DFT results

[r²SCAN+D4] I1 N1 O3 (P2_1): density = 3.46 g/cm³, energy above competing phases = 97 meV/atom
[r²SCAN+D4] Cl2 O4 (P2_12_12_1): volume = 17 Å³/atom
[GGA-PBE] lanthanum iridium silicide LaIr2Si (I4_1/amd): shear modulus = 65.3 GPa, Young's modulus = 172 GPa
[HSE] Fe2 N1 Na1 O2 (P2_1): net magnetic moment = 0.0 μB/atom
[r²SCAN+D4] As1 Cl7 Ga1 Li1 (P6_3mc): net magnetic moment = 0.0 μB/atom
[GGA-PBE] Mg-Cu-Zn compound Mg2Cu3Zn (R-3m): net magnetic moment = 0.0 μB/atom
[r²SCAN+U+rVV10] magnesium manganese fluoride MgMnF4 (I4_1md): net magnetic moment = 0.0 μB/atom
[HSE] Ac2 Ag1 Po4 Rb1 (Cmcm): calculated band gap = 1.6 eV